DFT results

Within r²SCAN+rVV10, the surface formed by adsorbing HCl on bare GaAs(110) at an areal density of 2.2 nm⁻² (1.35 nm² slab cell) (remark: from a provisional projection) is found to have a mean H-As ICOHP (added H bonded to 1 As) of -6.10 eV and a mean H-As bond order ICOBI (added H bonded to 1 As) of 0.94.